Calculated properties

When Fe on Ga's site next to Sn on Ga's site in wurtzite GaN (space group P63mc) (in its lowest form at each charge) is calculated with DFT-r2SCAN (remark: not checked against measurements), the relaxation volume in charge state +1 with the Fermi level at the valence band maximum is 8.0 Å3, the V_rel (q = +1, E_F = CBM) is 13.7 Å3, the strain derivative of the defect formation energy, dE_f/dε, for biaxial tension in the (001) plane, q = +1, E_F at the VBM is -188 meV/%, the strain sensitivity of the defect formation energy under [100] uniaxial tensile stress, signed minimum over orientations (q = +1, Fermi level at VBM) is -64 meV/% and the formation energy change per unit tensile strain under [100] uniaxial stress, highest value over orientations, q = +1, E_F at the valence band maximum is -63 meV/%. We ran DFT-HSE06 on the N–Sn complex (N_O–Sn_Hf) in monoclinic HfO2 (space group P21/c, No. 14) (most stable geometry for each charge state) (remark: not checked against measurements) and found that its relaxation volume in charge state +2 with the Fermi level at the valence band maximum is 2.8 Å3 and its V_rel (q = +2, E_F = CBM) is 2.9 Å3.